Fm-3m Al(100) on C2/c Cu6Sn5(110) was studied in r2SCAN+rVV10, where its interfacial work of separation equals 1.81 J m-2, its minimum interfacial distance equals 2.44 Å and its contact potential difference Φ(Al) − Φ(Cu6Sn5) equals -0.120 eV. Within r2SCAN+rVV10, P63/mmc Be(10-10) on Pm-3m LaAlO3(110) (remark: this method failed a lab check: work of separation) is found to have an interfacial work of separation of 1.37 J m-2. Within r2SCAN+rVV10, monoclinic Nb2O5(100)/monoclinic TiS3(001) is found to have an interfacial work of separation of 0.376 J m-2, a minimum interfacial distance of 3.01 Å and a dipole-induced potential shift at the interface of 0.590 eV. monoclinic ZrS3(001)/cubic ScNiSb(110) was studied in r2SCAN+rVV10, where its interfacial work of separation equals 1.31 J m-2, its minimum interfacial distance equals 2.22 Å and its dipole-induced potential shift at the interface equals 1.09 eV.